crystal, space group, system, method, remark, result
W2MoS4Te2, Cm, -, PET-OMat-S+D3(BJ) (machine-learned potential), -, ΔEf -0.7 eV per atom
Li2TlAsSeS3, Cm, -, SCAN0, -, computed E_gap 3.1 eV
HfPd3 intermetallic, R-3m, -, HSE06, -, computed E_gap 0.0 eV
Na2AgSbBr6, R3, "neutral missing bromine atom (site 2 of 2), 30-atom supercell, referenced to the pure elements", r2SCAN, -, formation energy 2.5 eV
BaSrCrO4, P21/m, "(100) surface, 11.1 Å film", r2SCAN, -, computed E_gap 1.0 eV
Nb2GaC MAX phase, P6_3/mmc, "platinum substitutional on gallium, 1 of 8 replaced", N12, doubtful: it includes the strain energy of another functional's geometry, ΔE_sub 0.3 eV
In6NP5, P3m1, "silicon substitutional on nitrogen, 1 of 4 replaced", r²SCAN+D3(BJ), -, ΔE_sub 0.1 eV
yttrium palladium phosphide (YPd4P2), C2/m, -, r²SCAN+rVV10, -, density of states within about 0.4 eV of the Fermi energy 0.363 states/eV per atom
ThIrBi, F-43m, "(110) surface, 4.8 Å film", r2SCAN, doubtful, minimum distance between any two atoms 2.560 Å
LaPdCuGa intermetallic, R3m, -, PET-OMat-S (machine-learned potential), without LO-TO splitting, maximum zone-center phonon frequency (no LO-TO splitting) 191 cm-1
Mg2PdSn2 intermetallic, I4_1/amd, "(001)-oriented surface, 9.8 Å thick", MACE-MPA-0 (machine-learned potential), -, surface energy γ 0.6 J/m^2
PtCu3Zn4 intermetallic, Pmma, "neutral missing zinc atom (site 1 of 2), 32-atom supercell, referenced to the pure elements", r²SCAN+SOC, doubtful: it includes the strain energy of another functional's geometry, formation energy 1.3 eV
SrNiAl2, R-3m, "Pb substituting for Al, 1 in 16", HSE06, -, density of states within about 0.4 eV of the Fermi energy 0.479 states/eV per atom
Mn2FeAl3, P4/mmm, "Tl substituting for Al (13-fold site), 1 in 12", PBEsol, -, density of states within about 0.4 eV of the Fermi energy 0.868 states/eV per atom; near-EF spin polarization -42.60 %; total magnetic moment per cell 17.2 Bohr magnetons; maximum local spin moment 2.068 Bohr magnetons
Cd2Hg2Mg3Zn3Se10, Pm, -, PBEsol, -, ΔEf -0.7 eV per atom
La3Ni8Sn intermetallic, Cm, -, r2SCAN, -, lattice parameter a 8.846 Å; cell parameter along the b axis 5.107 Å; c 8.858 Å